DFT results

Compound & Functional & Work of separation per unit area [J/m²] & Shortest interatomic distance across the interface [angstrom] & Interface dipole [eV] \\
\hline
PbZrO3(100) [Pbam] on IrP3(110) [Im-3] & r2SCAN+rVV10 & 0.843 & 1.98 & -0.849 \\